First-principles data

With LC-ωPBE-D3(BJ)/SMD//B3LYP-D4, we obtain for aqueous-phase scission of the tantalum–oxygen bond in TaO(OH)2-OTaO(OH)2 (a molecular model for Ta2O5) by the F⁻ ion (3 further explicit waters, etchant at 1 mol/L, an alternative to the lowest path found, a path on which the metal first binds the new group) (remark: this method missed its lab check; the metal has fewer neighbors than in many solids, so may react far more easily than its film; the metal may hold too few waters; ωB97M-V's barriers on metals are below measured ones; forms with a further bridge, which can be much lower, were left out) a Gibbs free energy of activation ΔG‡ at 25 °C for the greatest climb from the reactants or any previously reached minimum of 70.6 kJ/mol.
Calculations on the aqueous cleavage of the Ge-Ge bond of GeH(GeH3)2-GeH3 (a cluster model of germanium) by NH2O⁻ (3 further explicit waters, etchant at 1 mol/L, direct path with no adduct) with ωB97M-V/SMD//B3LYP-D4 (remark: this method missed its lab check; ωB97M-V's barriers for Ge and SiGe are far above those from measured etch rates) yield a Gibbs free energy of activation ΔG‡ at 25 °C for the greatest climb from the reactants or any previously reached minimum of 125.3 kJ/mol, a log10 of the pseudo-first-order Eyring rate constant per bond in s⁻¹ at 25 °C and 1 mol/L etchant of -9.2 and an Eyring log(k_2/M⁻¹ s⁻¹) per bond at 25 °C and infinite dilution of -9.2.
Calculations on the aqueous cleavage of the Si-O bond of Si(OH)3-OB(OH)3⁻ (a cluster model of borosilicate glass) by H3PO4 with H3O⁺ (3 further explicit waters, etchant at 1 mol/L, its parts already together, an alternative to the lowest path found, associative path) with ωB97M-V/SMD//B3LYP-D4 (remark: this method missed its lab check) yield a Gibbs free energy of activation ΔG‡ at 25 °C for the greatest climb from the reactants or any previously reached minimum of 57.1 kJ/mol.
With LC-ωPBE-D3(BJ)/SMD//B3LYP-D4, we obtain for Ga–As bond oxidation in Ga(OH)2(H2O)-AsH2 (GaAs cluster model) by aqueous H2O2 (1 further explicit water, etchant at 1 mol/L, a third alternative to the lowest path found, one-step oxidation) (remark: this method missed its lab check; a closed shell was kept, though an open one is lower; the metal has fewer neighbors than in many solids, so may react far more easily than its film; the metal may hold too few waters; ωB97M-V's barriers on metals are below measured ones) a Gibbs free energy of activation ΔG‡ at 25 °C for the greatest climb from the reactants or any previously reached minimum of 168.8 kJ/mol.